According to optB88-vdW+SOC, MnMoN2 (space group P6_3/mmc) (remark: not the ground state) has a density of states within about 0.2 eV of the Fermi energy of 0.325 states/eV per atom, a maximum atom-resolved spin moment of 4.112 μB and a maximum absolute local orbital moment of 0.005 μB.
According to rVV10, Mo3S4Se2TaTe2 (space group P3m1) (remark: without LO-TO splitting) has a highest phonon wavenumber at q = 0 (without LO–TO splitting) of 413 cm⁻¹.
According to PET-OMat-S (machine-learned potential), Nb3Pt4Zn (space group I4/mmm) has a bulk modulus of 207 GPa.
According to HISS, Ta5W4 (space group P-3m1) has a density of states within about 0.2 eV of the Fermi energy of 0.616 states/eV per atom.